Calculated properties

compound	space group	theory	average volume per atom [Å^3/atom]
Y4In2Se7	P21/m, no. 11	r²SCAN+rVV10	28.1
AlGeTaO6	P42nm	r²SCAN+rVV10	9.9
NaLiSr4Co16Al12Si4	P4mm, no. 99	DFT-r2SCAN	15.8
Ca3BeV12O32	Cm, no. 8	DFT-HSE06	13.5
CuBS2	I-42d, no. 122	HSE06+D3	13.7
Hf8HgGa2C4Bi4	Pmm2	r²SCAN+rVV10	20.8
Ni5SiBi	I4/mmm, no. 139	DFT-r2SCAN	12.6
Ga14O20S	P-1, no. 2	DFT-HSE06	10.9